DFT results

Be2ZrGeN4 [I-42m] by DFT (r2SCAN) -> heat of formation -0.98 eV atom⁻¹
Mn₃NbO₈ [C2/m] by hybrid DFT (HSE06) (remark: the magnetic order is undecided) -> largest site-resolved magnetic moment 3.28 μB, Js 0.00 T, E(lowest non-FM order) − E(FM) -11 meV per magnetic atom